DFT results

Compound  Symmetry  Functional  Real part ε1 of the complex permittivity for 633 nm light  Absorptive part ε2 of the complex permittivity for 633 nm light
Sc2CoZnC  P4/mmm  r2SCAN  4.2  12
SrRh2SnBi  P4/nmm  r2SCAN  -3.1  12
Sr2Pd3CuGa4  P-4m2  r2SCAN  -14  12
Al₂Ge₄Sr₃  No. 12  r2SCAN  3.4  11
Al₂Au₈In  No. 12  r2SCAN  -18  17
Y6Te5Se  C2/m  r²SCAN+rVV10  -2.6  5.3
BaMgPt2Si2  P-3m1  r2SCAN  -2.2  7.9
NiRh₂S₄  No. 74  r2SCAN  1.4  14